According to PBEsol, 2D SnS (monolayer, SnS prototype) (at +2% strain along the zigzag axis with the other axis held, uniform polarization reversal at fixed lattice) (remark: not checked against measurements) has an activation barrier for polarization switching of 0.16 meV per 4-atom cell.